Calculated properties

*SiH2Cl → *SiHCl + *H over Mo(321)
functional: optB88-vdW//rev-vdW-DF2
remark: the same calculation in rev-vdW-DF2 missed its lab check
activation energy from the adsorbed reactant: 0.12 eV

*CHCCHC → *CCHCC + *H over Co(0001)
functional: optB88-vdW//rev-vdW-DF2
remark: the same calculation in rev-vdW-DF2 missed its lab check
activation energy from the adsorbed reactant: 1.19 eV

the reaction CHCC* → CH* + C2* on Si-terminated NiSi2(111)
functional: r²SCAN+rVV10//rev-vdW-DF2
remark: the same calculation in rev-vdW-DF2 missed its lab check; the surface itself rearranges; a much lower path may exist
activation energy from the adsorbed reactant: 2.09 eV

the reaction CH3CC* → CH3C* + C* on Si-terminated Mo3Si(110)
functional: rev-vdW-DF2
remark: this method missed its lab check
activation energy from the adsorbed reactant: 1.57 eV

reaction Ru(chd)(CO)2* → Ru(CO)2* + chd* on Ru(10-11), chd: 1,3-cyclohexadiene
functional: optB88-vdW//rev-vdW-DF2
remark: the same calculation in rev-vdW-DF2 missed its lab check; only an estimate, as no saddle converged
activation energy from the adsorbed reactant: 0.67 eV

the reaction CH3C(CH)N* → CH2C(CH)N* + H* on Si-terminated hexagonal MoSi2(10-11)
functional: r²SCAN+rVV10//rev-vdW-DF2
remark: the same calculation in rev-vdW-DF2 missed its lab check
activation energy from the adsorbed reactant: 1.09 eV

*BHOCH(CH2N(CH3)2)(CH3) → *dmap + *BH step on copper (111), dmap: 1-dimethylamino-2-propoxide
functional: r²SCAN+rVV10//rev-vdW-DF2
remark: the same calculation in rev-vdW-DF2 missed its lab check
activation energy from the adsorbed reactant: 1.46 eV

the reaction CH3N(C)CH2CNCH* → CH3N(C)CH2CNC* + H* on Ni(111)
functional: rev-vdW-DF2
remark: this method missed its lab check
activation energy from the adsorbed reactant: 0.49 eV

the reaction SiHOCH(CH2N(CH3)2)(CH3)* → SiOCH(CH2N(CH3)2)(CH3)* + H* on Ni/Si-terminated NiSi(010) (axes b < a < c)
functional: r²SCAN+rVV10//rev-vdW-DF2
remark: the same calculation in rev-vdW-DF2 missed its lab check; the surface itself rearranges; the barrier may be too low, as DFT didn't follow the whole path
activation energy from the adsorbed reactant: 0.71 eV

*CH3CH2OH → *CH3CHOH + *H over W(110)
functional: optB88-vdW//rev-vdW-DF2
remark: the same calculation in rev-vdW-DF2 missed its lab check
activation energy from the adsorbed reactant: 0.76 eV
transition-state energy referenced to the vapor-phase reactant: -0.25 eV

surface reaction MoO(NH)(OH)(ads) → Mo(NH)(OH)(ads) + O(ads) on the Mo/N-terminated (001) plane of β-Mo2N
functional: r²SCAN+rVV10//rev-vdW-DF2
remark: the same calculation in rev-vdW-DF2 missed its lab check
activation energy from the adsorbed reactant: 0.87 eV

reaction Ti(N(CH3)2)2(NH2)Cl* → Ti(N(CH3)2)2(HCl)(NH)* on N/Ti-terminated TiN(100)
functional: rev-vdW-DF2
remark: this method missed its lab check
activation energy from the adsorbed reactant: 2.51 eV

surface reaction CO* → C* + O* over the Al-terminated (110) plane of Al3Ti
functional: rev-vdW-DF2
remark: this method missed its lab check
activation energy from the adsorbed reactant: 0.69 eV
transition-state energy referenced to the vapor-phase reactant: -0.58 eV

*CCCHO → *CCCO + *H over Rh(211)
functional: RPBE//rev-vdW-DF2
activation energy from the adsorbed reactant: 0.18 eV

reaction CH* → C* + H* on Si-terminated HfSi(210) (axes b < c < a)
functional: rev-vdW-DF2
remark: this method missed its lab check
activation energy from the adsorbed reactant: 1.69 eV

the reaction CH3C* → CH2C* + H* on Al/Sc-terminated Al3Sc(111)
functional: optB88-vdW//rev-vdW-DF2
remark: the same calculation in rev-vdW-DF2 missed its lab check
activation energy from the adsorbed reactant: 0.65 eV